First-principles data

Task: estimate the HSE06 result for Ca incorporated on the Ga sublattice (CaGa) in ordered Ga0.75Al0.25P (#215) (atomically ordered alloy).
Answer: nearest-neighbour distance dNN of Ca (neighbour: P), charge 0 2.66 Å, displacement of Ca from the lattice site in charge state 0 0.31 Å, nearest-neighbour distance dNN of Ca (neighbour: P), charge -1 2.64 Å and displacement of Ca from the lattice site in charge state -1 0.04 Å